Simulation summary

formula & theory & remark & lattice thermal conductivity at 300 K (isotopically pure) [W/(m K)] \\
\hline
3C-carborundum & HSE06 (partly with r²SCAN force constants) + Boltzmann transport (3- and 4-phonon scattering) & only informally compared with measurements & 640 \\